(100)-oriented Cl5Cs2MoO surface [I4mm], 7.2 Å film / DFT-PBEsol / EA 4.56 eV
Cu3Gd3Sb4 [I-43d], antimony-site tin (Sn_Sb), 1 in 16 / DFT-r2SCAN (remark: doubtful) / cell spin magnetic moment 84.75 μB / maximum atom-resolved spin moment 7.077 μB